Simulation summary

crystal, symmetry, theory, magnetic ordering temperature from energy mapping [K]
chromium selenide bromide (CrSeBr), Pmmn, "r²SCAN+rVV10 fit to orders, Monte Carlo", 195